Calculated properties

PBEsol on HSE06 geometries run on monoclinic ZrO2 (P21/c), Au on Zr's site, charge -2, spin 1/2, about C1 symmetry, nucleus: Au with 4 O at 2.06 to 2.22 Å, part of the defect and with the most spin (remark: transition-metal guests' couplings missed their lab check; the orbital term is left out, and may be large) finished: isotropic ¹⁹⁷Au hyperfine coupling a = -121 MHz, axial ¹⁹⁷Au hyperfine coupling b (A∥ = a + 2b) = -22.5 MHz